Formula; Space group; Case; Theory; Result
TiMoFe; Imma; keeping the ScMoFe lattice; PBEsol; "average nearest-neighbor distance 2.653 Å; mean distance d_avg of the 16 nearest atoms from the Ti site 3.010 Å"
Mn2FeCoC4; I-4; -; PBEsol; volume per atom 9 Å3/atom